{"formula": "IrO3", "sg": "R-3c", "case": "interstitial F", "xc": "r²SCAN", "net cell magnetic moment change ΔM for one added F atom [μB]": 0.49}
{"formula": "η-Ta2N3", "case": "F at an interstitial site (F_i)", "xc": "r²SCAN", "net cell magnetic moment change ΔM for one added F atom [μB]": 0.00}
{"formula": "Nb5Ge", "sg": "Cmmm", "case": "F at an interstitial site (F_i)", "xc": "BEEF-vdW", "net cell magnetic moment change ΔM for one added F atom [μB]": 0.00}
{"formula": "Mo4N3", "sg": "Imm2", "case": "interstitial F", "xc": "r²SCAN", "net cell magnetic moment change ΔM for one added F atom [μB]": 0.00}
{"formula": "Zr5HfC6", "sg": "C2/m", "case": "F at an interstitial site (F_i)", "xc": "r²SCAN", "net cell magnetic moment change ΔM for one added F atom [μB]": 0.00}
{"formula": "InBiO4", "sg": "Cmmm", "case": "F at an interstitial site (F_i)", "xc": "r²SCAN", "net cell magnetic moment change ΔM for one added F atom [μB]": 0.00}
{"formula": "Nb3FeNd2Ca2O14", "sg": "P2/c", "case": "F at an interstitial site (F_i)", "xc": "r²SCAN+U", "remark": "4f moments left out", "net cell magnetic moment change ΔM for one added F atom [μB]": 1}
{"formula": "AlInO2", "sg": "R-3m", "case": "F at an interstitial site (F_i)", "xc": "r²SCAN", "net cell magnetic moment change ΔM for one added F atom [μB]": 0.00}